GGA-PBEsol run on Fe5Si (P-62m) finished: average volume per atom = 10 Å3/atom